- monoclinic SrP3 (space group #12): r²SCAN density 3.34 g cm⁻³, decomposition energy ΔE_d (compound minus competing phases) -34 meV/atom, atomization energy per atom 3.77 eV per atom
- hexagonal LaF3 (space group #194): r²SCAN magnetic moment per atom 0.00 Bohr magnetons per atom
- orthorhombic Nd2UO6 (space group #71): r2SCAN, of the electrons alone, at long wavelengths n 2.364, double refraction 0.117
- Rb2Au2Cd (space group Immm): r²SCAN average volume per atom 31.1 Å³/atom
- cubic BaLa2O4 (space group #227): r2SCAN, of the electrons alone, at long wavelengths n 1.930, double refraction 0.000
- cubic FeHfTe (space group #216): r2SCAN+rVV10 average volume per atom 18.0 Å³/atom
- orthorhombic BrCl (space group #39): r2SCAN+rVV10 heat of formation -0.11 eV per atom
- orthorhombic BSeBr (space group #62), gap: HSE06, wavelength: 589, thickness: 500: r²SCAN theoretical Kane parameter E_p for the transition across the lowest direct bandgap 2.28 eV